Simulation summary

1. TiO(NO2)(NO3) (P-1, #2): r²SCAN+U+rVV10 magnetization M 0.00 μ_B/atom
2. Tl3In2O5(OH)5 (Pm, #6): r²SCAN+rVV10 elastic shear modulus 47 GPa, Young's modulus 125 GPa